Compound  Space group  Functional  Result
Ca3Mg11  Immm  r²SCAN  plasma energy ħω_p 4.31 eV; Fermi velocity vF (rms) 5.84 ×10⁵ m/s; ρλ 16.5 ×10⁻¹⁶ Ω m²; smallest intraband plasma frequency 4.05 eV; maximum plasma energy ħω_p 4.73 eV; ρλ along the most favorable axis 14.3 ×10⁻¹⁶ Ω m²
Ga2Mg5Rh4  P-1, no. 2  r²SCAN  volume 16.1 Å³ per atom